crystal & symmetry & functional & calculated bandgap energy [eV] & measured \\
\hline
LuBi$_3$O$_6$ & R$\bar{3}$, #148 & GW (G0W0 from r2SCAN) & 3.7 & - \\
beta-boron oxide & Cmc2$_1$, #36 & DD-RSH-CAM & 13.0 & B2O3 (phase not stated): band gap = 9.0 eV \\
ScTe5 & Cmcm & hybrid DFT (HSE06) & 0.0 & - \\
Mg2BN2Br & R-3m & hybrid DFT (HSE06) & 4.0 & - \\
scandium oxysulfide & P6$_3$/mmc, #194 & DD-r2SCANH & 3.6 & - \\
NaAg$_3$O$_2$ & Ibam, #72 & hybrid DFT (HSE06) & 1.8 & - \\
BiAs & R3m & hybrid DFT (HSE06) & 0.0 & - \\
Ni$_7$AlAs$_2$ & I4/mmm, #139 & DFT (r2SCAN) & 0.0 & - \\
Li$_5$InCl$_8$ & Cmmm, #65 & hybrid DFT (HSE06) & 5.3 & - \\
Cs3LiPb4 & Cmcm & hybrid DFT (HSE06) & 0.7 & - \\
YSb$_3$Te$_6$ & R3m, #160 & GW (G0W0 from HSE06) & 0.9 & - \\
Ca$_3$LaCr$_2$Ti$_2$O$_{12}$ & P1, #1 & hybrid DFT (HSE06) & 1.9 & - \\
InSbSe & Pnma, #62 & hybrid DFT (HSE06) & 1.6 & - \\
CdZnS2 & P-4m2 & hybrid DFT (HSE06) & 2.5 & - \\
Ca$_3$Al$_3$SbSi$_2$O$_{14}$ & P321, #150 & DFT (r2SCAN) & 4.9 & - \\
BaTe2 & I4/mcm & hybrid DFT (HSE06) & 1.1 & - \\
SbAsSe$_3$ & Pnma, #62 & G0W0 with spin-orbit coupling & 1.0 & - \\
aluminum arsenate & I$\bar{4}$, #82 & hybrid DFT (HSE06) & 6.6 & - \\
EuMg$_2$H$_6$ & P4/mmm, #123 & DFT (r2SCAN) & 0.0 & - \\
SrLaMnSbO$_6$ & P2$_1$, #4 & hybrid DFT (HSE06) & 3.0 & - \\
Mg$_2$Nb$_2$O$_7$ & P2$_1$/c, #14 & G0W0 with spin-orbit coupling & 5.2 & - \\
Nb$_5$Te & Cmmm, #65 & DFT (r2SCAN) & 0.0 & - \\
AgIn$_2$AsTe$_2$ & I$\bar{4}$m2, #119 & hybrid DFT (HSE06) & 0.5 & - \\
Sn$_3$Ge & P$\bar{4}$m2, #115 & DFT (r2SCAN) & 0.0 & - \\
Sr$_3$Ta$_2$O$_7$ & I4/mmm, #139 & DFT (r2SCAN) & 0.0 & - \\
rock-salt barium oxide & Fm$\bar{3}$m, #225 & DFT (r2SCAN) & 2.4 & band gap = 3.98 eV (NaCl structure, 2 K, direct, at X) \\
Ba$_2$SrTeO$_6$ & R$\bar{3}$, #148 & hybrid DFT (HSE06) & 5.3 & - \\
KAg3F6 & Cmmm & DFT (r2SCAN) & 0.0 & - \\
Ca$_3$Fe$_2$O$_7$ & Cmc2$_1$, #36 & DFT (r2SCAN) & 0.0 & - \\
quadruple perovskite AgCu$_3$V$_4$O$_{12}$ & - & hybrid DFT (HSE06) & 1.0 & - \\
NaInSn2 & P212121 & hybrid DFT (HSE06) & 0.5 & - \\
AlSI & Pca2$_1$, #29 & hybrid DFT (HSE06) & 4.0 & - \\